Compound  Space group  Functional  Formation energy per atom [eV/atom]
Ag4PbMg7Ga4Se16  P-4  r2SCAN  -0.92
monoclinic BaMo$_2$O$_5$F$_4$  P2$_1$  HSE06+D3  -2.53
monoclinic Ga(OH)$_2$Cl  C2/c  r2SCAN  -1.41
AgMg3PdVO4(PO4)2  C2/c  r2SCAN+rVV10  -2.40
W10Ge10Si9  Amm2  r2SCAN  -0.09
tetragonal LiMo$_2$O$_6$  P4$_2$/mnm  r2SCAN  -2.12
Mg2Ti3Ta4N9  R-3m  r2SCAN  -1.42
orthorhombic CuTaS$_3$  Pnma  r2SCAN  -0.92
Rb2PtSn3  P-62m  r2SCAN+rVV10  -0.32
triclinic YSb$_4$I$_{15}$  P$\bar{1}$  r2SCAN+D3  -0.62
cubic Li$_{12}$O$_4$ICl$_3$  Im$\bar{3}$m  r2SCAN  -1.89
monoclinic TaRuTe$_4$  C2/m  r2SCAN  -0.39
Dy2Ge3O9  P-1  r2SCAN  -2.60
cubic Cu$_3$PaTe$_4$  P$\bar{4}$3m  r2SCAN+rVV10  -0.25
tetragonal FeRuGe$_3$  P$\bar{4}$c2  r2SCAN  -0.06
monoclinic RuSbS  P2$_1$  r2SCAN+rVV10  -0.51
monoclinic ZrTaS$_4$  P2/m  rev-vdW-DF2  -1.35
orthorhombic Pt$_3$Sb$_2$  Ibam  r2SCAN  -0.38
trigonal Li$_3$Mg$_{24}$Zn$_8$Al$_3$HfO$_{40}$  P3  r2SCAN  -2.62
tetragonal FeAlB$_2$As$_4$O$_{16}$  I$\bar{4}$  r2SCAN+U  -1.89
tetragonal Ta$_{13}$W$_6$Pb  I4/mmm  r2SCAN+rVV10  -0.04
cubic BaReO$_3$  Pm$\bar{3}$m  r2SCAN  -2.31
MnPd15S16  C2/m  r2SCAN  -0.49
cubic Mg$_{15}$RuS$_{16}$  Im$\bar{3}$m  r2SCAN+rVV10  -1.58
monoclinic CsAlTe$_2$  C2/c  r2SCAN+rVV10  -1.00
Ga2GeO5  P-1  r2SCAN  -1.97
RhPt5  P-3m1  r2SCAN  0.00
orthorhombic Ti$_5$IrO$_{12}$  Cmmm  r2SCAN+U  -2.89
Cs2Au3Si4O8  P6/mmm  r2SCAN  -2.21
Na8Ta2WSe12  Cc  r2SCAN+rVV10  -1.03
monoclinic (NH$_4$)$_8$(BrO$_4$)(IO$_4$)$_7$  C2  HSE06+D3  -0.36
trigonal Ce$_2$Y$_4$Zr$_3$O$_{14}$Cl$_2$F$_2$  P$\bar{3}$m1  r2SCAN+rVV10  -3.77